r2SCAN+U run on strontium gadolinium cobalt oxide SrGdCoO4 in I4mm finished: energy above hull = 18 meV/atom, density = 7.20 g/cm³
r²SCAN run on B-type terbium pyrosilicate (remark: 4f levels left out) finished: energy above hull = 0.0 meV/atom, density = 6.09 g/cm³; vs measured: density = 6.04 g/cm³ (type B (triclinic), powder, X-ray density)